Simulation summary

crystal; symmetry; system; functional; remark; result
dangling bond of N3≡Ga• type near the Si3N4 interface with both polar faces of GaN; -; 0.6 Å into the GaN from interface 1, the Ga face, (0001), of GaN against Si3N4, total charge 0, reaction: among the atoms of Ga-H + HF, a step that breaks Ga-H, Ga-F, Si-F and N-H and forms Ga-F and H-H; RPBE; "one path at one site in one model; not checked against measurements"; "initial-state energy EIS referenced to the isolated neutral passivated dangling bond and HF(g) 0.07 eV; final-state energy EFS measured from the neutral passivated site and gas-phase HF at infinite separation 0.42 eV; reaction energy at infinite separation of reactants and products -0.70 eV"
hydroxylated monoclinic ZrO2 (-111) surface with a bridging OH density of 4.5 nm⁻²; -; "reaction C3H9OSi* + H2 → C3H10OSi + H* at a full inhibitor layer of (dimethylamino)trimethylsilane (bound by SiMe3(NMe2) + H* → SiC3H9* + C2H7N; 3.0 per nm²), 1.33 nm² supercell"; r2SCAN+rVV10; "this method missed its lab check on layers' densities and losses; a higher saddle may lie on the way; a lower path may exist"; "activation barrier from the adsorbed state 1.13 eV; ETS − E(separated reactants) 1.10 eV"
IrF6* dissociation to IrF5* + F* on the IrAl(110) surface exposing both Al and Ir; -; -; rev-vdW-DF2; "this method missed its lab check; the surface itself rearranges; it probably has a faster way to split"; "transition-state energy relative to the adsorbed reactant 0.02 eV; transition-state energy relative to the gas-phase reactant -4.17 eV"
Cu2O; Pn-3m; interstitial H, charge +1, atom: Cu with 2 O at 1.88 to 1.93 Å and 5 Cu at 2.40 to 2.50 Å, part of the defect; r2SCAN ΔSCF; such values missed their lab check, which had only other elements; "Cu 2p core-level binding energy shift from the defect-free crystal 0.96 eV; initial-state contribution to the Cu 2p core-level shift relative to the perfect crystal 0.87 eV; final-state contribution to the Cu 2p core-level shift relative to the perfect crystal 0.09 eV"